Simulation summary

formula & case & theory & remark & result \\
\hline
HCOOH(a) → HCO(a) + OH(a) on oxygen-precovered molybdenum (110) at 10.7 O nm⁻² & A = 1.12 nm² & harmonic transition-state theory on r²SCAN+rVV10//rev-vdW-DF2 & the same calculation in rev-vdW-DF2 missed its lab check on clean surfaces' barriers; the layer has a lower arrangement that the search missed; the barrier may be far too high, as the path may not begin at the reactant's lowest pose; counts from the reactant's rearranged layer; the top may be too high, as its layer is in a higher form than the reactant's; any barrier to entering the layer is left out & log10 of the reaction probability per collision from the gas (300 °C, if the layer doesn't block it) 0.0 \\
reaction Ir(EtCp)(cod)* → Ir(cyclo[CCH2CH2CHCHCH2CH2CH])(EtCp)* + H* on Ir(111) precovered with 3.7 CO per nm² & 1.61 nm² cell, cod: 1,5-cyclooctadiene & harmonic transition-state theory on rev-vdW-DF2 & this method missed its lab check on clean surfaces' barriers; any barrier to entering the layer is left out; may be too fast, as any rise to the separated fragments isn't counted & log10 of the reaction probability per collision from the gas (300 °C, if the layer doesn't block it) 0.0 \\
HCOOH* → CHOH* + O* on Ru(0001) precovered with 5.9 CH3/nm² & A = 1.02 nm² & harmonic transition-state theory on optB88-vdW//rev-vdW-DF2 & the same calculation in rev-vdW-DF2 missed its lab check on clean surfaces' barriers; any barrier to entering the layer is left out & log10 of the reaction probability per collision from the gas (300 °C, if the layer doesn't block it) -5.6 \\
reaction Rh(C2H4)2(acac)* → Rh(C2H4)2* + acac* on Rh(111) precovered with 10.2 Si per nm² & 1.57 nm² cell, acac: acetylacetonate & harmonic transition-state theory on r²SCAN+rVV10//rev-vdW-DF2 & the same calculation in rev-vdW-DF2 missed its lab check on clean surfaces' barriers; the saddle has no imaginary mode on a rigid slab; the surface itself rearranges; the slab's lower magnetic state isn't used; may be too fast, as any rise to the separated fragments isn't counted & log10 of the reaction probability per collision from the gas (300 °C) 0.0 \\